| Crystal | Symmetry | System | Method | Remark | Result |
|---|---|---|---|---|---|
| HCrO2 | No. 9 | neutral H self-interstitial, 32-atom cell | vdW-DF-C09 | doubtful | total spin moment per cell 0.392 μB; largest local spin magnetic moment μ_spin 2.916 μB |
| AuBa2P | No. 166 | (11-20) slab, 13.9 Å film | r2SCAN | - | surface formation energy 0.62 J/m^2 |
| Cd3Mg2S4Te | No. 160 | - | r2SCAN+rVV10 | - | E_f -1.02 eV atom⁻¹ |
| Bi2Ni2SrBa3O12 | No. 115 | - | PBEsol+DMFT | - | largest long-lived d-shell local moment in the paramagnetic state 0.221 μB; instantaneous d-shell moment (maximum over sites) 1.263 μB; quasiparticle mass renormalisation 1.416 |
| LiCrSe2 | P-3m1 | - | r2SCAN | - | net spin moment 0.75 Bohr magnetons per atom |
| YPdZn | P-62m | (10-10) surface, 6.2 Å film | WC | doubtful: it includes the strain energy of another functional's geometry | surface formation energy 1.66 J/m^2 |
| lanthanum sulfide | No. 167 | - | HSE06 | - | compression modulus 60 GPa |
| SrPSe3 | P21/c | (100) surface, 11.5 Å film | r2SCAN | - | electron affinity (EA) 3.18 eV |
| Ni4WNb3Ge4 | No. 6 | - | HSE06 | - | density of states within about 0.4 eV of the Fermi energy 0.369 states/eV per atom; ΔE_mix vs. Pnma NbNiGe and Pnma WNiGe -6.927 meV per atom |
| IrHf2Si2 | No. 71 | - | TM | - | density of states within about 0.2 eV of the Fermi energy 0.527 states/eV per atom |
| Sn4PtS8Se2 | Cm | - | PET-MAD-S 1.6+D3(BJ) (machine-learned potential) | - | atomic volume 22.8 Å3/atom |
| VTa5Si2 | No. 115 | - | r2SCAN | doubtful: the cell and its end members may not have kept one structure | ΔE_mix vs. Pm-3n V3Si and Pm-3n Ta3Si 27.87 meV per atom |
| Pd2UGe2 | No. 139 | (100) slab, 8.2 Å film | r2SCAN | not the ground state; doubtful: it includes the strain energy of another functional's geometry | surface formation energy 1.43 J/m^2 |
| InAg6Sr2 | No. 164 | (10-10) slab, 15.9 Å film | r2SCAN | - | WF 2.78 eV |
| Ni3In | Pm-3m | Cd substituting for In, 1 in 8 | r2SCAN-L | - | density of states within about 0.4 eV of the Fermi energy 0.908 states/eV per atom; spin polarization ratio near the Fermi energy -39.87 %; total spin moment per cell 6.704 μB; largest local spin magnetic moment μ_spin 0.321 μB |
| Ni3Pd5 | No. 123 | substitutional Co on the Ni site (site 2 of 2), 8.33% Co | r2SCAN+rVV10 | - | density of states within about 0.4 eV of the Fermi energy 0.974 states/eV per atom; spin polarization ratio near the Fermi energy -64.50 %; total spin moment per cell 18.5 μB; largest local spin magnetic moment μ_spin 2.298 μB |